Computed values

Task: estimate the PBEsol result for TaPt2Al5 (I4/mmm, tetragonal).
Answer: B0 150 GPa

Task: estimate the PBEsol result for Ru2CuAl6 (Immm, orthorhombic).
Answer: B0 114 GPa

Task: estimate the PET-OMAD-S (machine-learned potential) result for Cu4CdAl (C2/m, monoclinic).
Answer: B0 122 GPa

Task: estimate the PET-OMat-S (machine-learned potential) result for Ti4NbMo5 (P4/mmm, tetragonal).
Answer: B0 173 GPa

Task: estimate the rVV10 result for SnH7N3O3 (P21/c, monoclinic).
Answer: B0 14 GPa

Task: estimate the r²SCAN result for W3Co2Al3 (P-62m) (on the lattice of Ti3Co2Al3).
Answer: B0 196 GPa

Q: What does PBEsol give for CdHg2Zn2Se5 (R3m, rhombohedral)?
A: The B0 is 55 GPa.

Q: What does PET-OMat-S (machine-learned potential) give for Cu2ZnHfS4 (I-4, tetragonal)?
A: The B0 is 74 GPa.

Q: What does PET-MAD-S 1.6 (machine-learned potential) give for Ba4AsTe3 (Pm-3m, cubic) (same cell size and shape as Ba4AsSe3)?
A: The B0 is 54 GPa.

Task: estimate the MACE-MPA-0 (machine-learned potential) result for Ta2VRu3 (P63/mmc, hexagonal).
Answer: B0 272 GPa

Q: What does MACE-MPA-0 (machine-learned potential) give for Y5La3Sb8 (R-3m, rhombohedral)?
A: The B0 is 55 GPa.

Q: What does MACE-MPA-0 (machine-learned potential) give for Ag2NiAl3 (P3m1, trigonal)?
A: The B0 is 90 GPa.